Simulation summary

Within DFT-PBE, Pb2ZrTiO6 [P4/mmm] (remark: doubtful) is found to have an average electron effective mass of 0.80 m_e.